When a Ga atom (bonded to 4 O; 3.86 Å from the defect) at an O vacancy holding one H (charge -1; as H on metal; the missing O was bonded to 1 In, 1 Ga and 2 Zn; nearest metals Ga at 1.2 Å, Ga at 1.7 Å, Ga at 2.8 Å, Zn at 3.0 Å and In at 3.3 Å) in amorphous InGaZnO4 (cooled at 3 K/ps) is calculated with HSE06 on r²SCAN geometries (remark: such values missed their lab check; a learned potential made the glass; it may ionize in a larger cell; metals trap two of the electrons, and in HSE06 such forms are almost never as stable as charge +1; the sign means little, as η is near 1), the gallium-71 quadrupolar coupling C_Q is -11.2 MHz.